Computed values

RPBE//rev-vdW-DF2 predicts that the reaction CH3CHCH2* → CH3CHCH* + H* on Al/Ni-terminated NiAl(110) has a transition-state energy relative to the gas-phase reactant of 1.29 eV.
PBE0-D3(BJ)/SMD//B3LYP-D4 with 12 explicit outer waters gives the acid dissociation [Co(OH)2(H2O)4] ⇌ [Co(OH)3(H2O)2]⁻ + H2O + H⁺ in aqueous solution (remark: the same calculation in ωB97M-V/SMD missed its lab check; the method's mean absolute error on like measurements is 2.2 log units) a −log₁₀ K_a (T = 25 °C) of 8.6.
r2SCAN predicts that a Zn atom (bonded to 4 O; 3.40 Å from the defect) at an O vacancy holding one H (charge +1; as H on metal; the missing O was bonded to 1 In and 2 Zn; nearest metals Zn at 2.0 Å, In at 2.1 Å, Zn at 2.3 Å, Ga at 2.8 Å and Ga at 3.0 Å) in amorphous form of InGaZnO4 (remark: such values missed their lab check; a learned potential made the glass) has a ⁶⁷Zn quadrupole coupling C_Q (eQV_zz/h) of -16.5 MHz and an asymmetry parameter of the nuclear quadrupole interaction of 0.50.
scalar-relativistic Hartree-Fock predicts that an isolated pair of neutral Be and N atoms (lowest electronic state found, relative to the separate atoms) (remark: not checked against measurements) has an interaction energy at a separation of 0.6 Å of 56.50 eV, an interaction energy at a separation of 0.7 Å of 37.27 eV, an interaction energy at a separation of 0.8 Å of 23.57 eV, an interaction energy at a separation of 0.9 Å of 13.48 eV, an interaction energy at a separation of 1 Å of 7.436 eV and an interaction energy at a separation of 1.1 Å of 4.067 eV.
r2SCAN+rVV10 gives Hf0.5Zr0.5O2 in the antipolar Pbca structure, dual-substituted on the cation sublattice with 6.25% La and 6.25% Ta (stress-free, one quasi-random Hf14Zr14La2Ta2O64 cell) an effective coordination number around La of 6.9, an average length of bonds to La of 2.374 Å, an effective coordination number around Hf of 6.8, an average length of bonds to Hf of 2.137 Å, an effective coordination number around Zr of 6.8 and an average length of bonds to Zr of 2.150 Å.
transition-state theory on rev-vdW-DF2//r2SCAN+rVV10 gives the reaction Ga(C2H5)3(g) → Ga(C2H5)2* + C2H5* (dissociative adsorption; Ga(C2H5)2 goes to the P atom and C2H5 to the In atom) at two top atoms that surface each other across a trough (bare In and bare P) on InP(110) clean surface (1.47 nm² cell) (remark: r2SCAN+rVV10 missed its lab check on barriers) a log k (base 10, s⁻¹) referenced to the adsorbed state, T = 400 °C of 11.5, a log k (base 10, s⁻¹) referenced to the adsorbed state, T = 550 °C of 11.8 and a log k (base 10, s⁻¹) referenced to the adsorbed state, T = 700 °C of 12.0.
r2SCAN predicts that a Zn atom (bonded to 4 O at 1.89 to 2.16 Å) in amorphous oxide with a metal composition of In:Ga:Zn = 2:1:1 (defect-free, quenched sample 1) (remark: such values missed their lab check; a learned potential made the glass) has a ⁶⁷Zn quadrupole coupling C_Q (eQV_zz/h) of 48.0 MHz and an asymmetry parameter of the nuclear quadrupole interaction of 0.17.
PBE0-D3(BJ)/SMD//B3LYP-D4 with no outer waters predicts that the aqueous conversion of [Hg(NH3)3(H2O)2]²⁺ (trigonal bipyramidal, singlet) to [Hg(NH3)3]²⁺ (T-shaped, singlet) (balanced by liquid water) (remark: not checked against measurements) has a standard Gibbs energy difference (products − reactants) at 25 °C of -10.1 kJ/mol.